DFT results

Formula, Case, Method, Remark, Result
W substituting for Al at the Σ11 (113)[1-10] symmetric tilt grain boundary in L12 Al3Sc, "substituting for Al 3.8 Å from the boundary plane, one solute atom per 1.11 nm²", DFT-r2SCAN, not checked against measurements, segregation energy from a substitutional site in bulk Al3Sc (negative if bound) 0.03 eV
P replacing Sc at the coincidence heterointerface of Al₃Sc(111) and the Ta-terminated (0001) face of WC-prototype TaN, "one solute atom per 0.87 nm², matched at 1:4 surface cells, rotated by 0°, TaN strained by -1.6% and -1.6%", DFT-r2SCAN, "not checked against measurements; an idealized interface, with no sites tried inside the TaN", segregation energy from a substitutional site in bulk Al3Sc (negative if bound) (most stable site) -1.29 eV
substitutional Ru on the Sc site at the Al₃Sc(111)/Ti(0001) coincidence interface, "one solute atom per 0.87 nm², matched at 1:4 surface cells, rotated by 0°, Ti strained by -1.6% and -1.6%", RPBE, "not checked against measurements; an idealized interface, with no sites tried inside the Ti", segregation energy from a substitutional site in bulk Al3Sc (negative if bound) (most stable site) -1.30 eV
substitutional Co on the Sc site at the Al₃Sc(111)/Ru(0001) coincidence interface, "substituting on the most open Sc site, one solute atom per 0.87 nm², matched at 3:13 surface cells, rotated by 16.1°, Ru strained by 2.7% and 2.7%", DFT-r2SCAN, "not checked against measurements; an idealized interface, with no sites tried inside the Ru", segregation energy from a substitutional site in bulk Al3Sc (negative if bound) -0.30 eV